Simulation summary

Within r²SCAN, RbTl(H2PO4)2 [P2_1] is found to have an average partial charge on rubidium by Bader partitioning of 0.91 e, an average partial charge on thallium by Bader partitioning of 0.86 e, an average partial charge on hydrogen by Bader partitioning of 0.67 e, an average partial charge on phosphorus by Bader partitioning of 3.87 e and an average partial charge on oxygen by Bader partitioning of -1.52 e.

Within r²SCAN, Ti2NiAs [P21/m] is found to have an average partial charge on titanium by Bader partitioning of 1.37 e, an average partial charge on nickel by Bader partitioning of -1.28 e and an average partial charge on arsenic by Bader partitioning of -1.47 e.

ZnCoTe3O8 [C2] was studied in r2SCAN+U, where its average partial charge on zinc by Bader partitioning equals 1.41 e, its average partial charge on cobalt by Bader partitioning equals 1.45 e, its average partial charge on tellurium by Bader partitioning equals 2.37 e and its average partial charge on oxygen by Bader partitioning equals -1.24 e.

La8Rh2IrPt [P2/m] was studied in r²SCAN, where its average partial charge on lanthanum by Bader partitioning equals 1.10 e, its average partial charge on rhodium by Bader partitioning equals -2.12 e, its average partial charge on iridium by Bader partitioning equals -2.33 e and its average partial charge on platinum by Bader partitioning equals -2.19 e.

Within r²SCAN, 6H-perovskite LiBa3Os2O9 is found to have an average partial charge on lithium by Bader partitioning of 0.92 e, an average partial charge on barium by Bader partitioning of 1.63 e, an average partial charge on osmium by Bader partitioning of 2.27 e and an average partial charge on oxygen by Bader partitioning of -1.15 e.

La4Y15Sc [P4/mmm] was studied in r²SCAN, where its average partial charge on lanthanum by Bader partitioning equals -0.07 e, its average partial charge on yttrium by Bader partitioning equals 0.08 e and its average partial charge on scandium by Bader partitioning equals -0.81 e.

Ca2SnGe2 [P4/mbm] was studied in r²SCAN, where its average partial charge on calcium by Bader partitioning equals 1.37 e, its average partial charge on tin by Bader partitioning equals -0.45 e and its average partial charge on germanium by Bader partitioning equals -1.14 e.

Within r²SCAN, BaSrPtAg [F-43m] is found to have an average partial charge on barium by Bader partitioning of 1.16 e, an average partial charge on strontium by Bader partitioning of 1.34 e, an average partial charge on platinum by Bader partitioning of -1.62 e and an average partial charge on silver by Bader partitioning of -0.88 e.

VCu4Au5 [P4/mmm] was studied in r²SCAN, where its average partial charge on vanadium by Bader partitioning equals 1.11 e, its average partial charge on copper by Bader partitioning equals 0.35 e and its average partial charge on gold by Bader partitioning equals -0.50 e.

Within r2SCAN+U, Ce2PaO4Se [P4/mmm] is found to have an average partial charge on cerium by Bader partitioning of 1.99 e, an average partial charge on protactinium by Bader partitioning of 2.72 e, an average partial charge on oxygen by Bader partitioning of -1.33 e and an average partial charge on selenium by Bader partitioning of -1.37 e.

Within r²SCAN, CsMn2P2 [I4/mmm] is found to have an average partial charge on cesium by Bader partitioning of 0.76 e, an average partial charge on manganese by Bader partitioning of 0.88 e and an average partial charge on phosphorus by Bader partitioning of -1.26 e.

Ba2Sr3Ga5Sn [P-6m2] was studied in r²SCAN, where its average partial charge on barium by Bader partitioning equals 1.10 e, its average partial charge on strontium by Bader partitioning equals 1.28 e, its average partial charge on gallium by Bader partitioning equals -0.74 e and its average partial charge on tin by Bader partitioning equals -2.31 e.

Within r²SCAN, Li2CuNbS4 [Pmn2_1] is found to have an average partial charge on lithium by Bader partitioning of 0.89 e, an average partial charge on copper by Bader partitioning of 0.60 e, an average partial charge on niobium by Bader partitioning of 1.95 e and an average partial charge on sulfur by Bader partitioning of -1.08 e.

Within r²SCAN, HfRuP [Pnma] is found to have an average partial charge on hafnium by Bader partitioning of 1.69 e, an average partial charge on ruthenium by Bader partitioning of -0.61 e and an average partial charge on phosphorus by Bader partitioning of -1.07 e.

Within r²SCAN, Pd2Ag5Au2 [P-1] is found to have an average partial charge on palladium by Bader partitioning of -0.09 e, an average partial charge on silver by Bader partitioning of 0.13 e and an average partial charge on gold by Bader partitioning of -0.24 e.

Within r2SCAN+U+rVV10, MnScCl6 [C2] is found to have an average partial charge on manganese by Bader partitioning of 1.61 e, an average partial charge on scandium by Bader partitioning of 2.01 e and an average partial charge on chlorine by Bader partitioning of -0.60 e.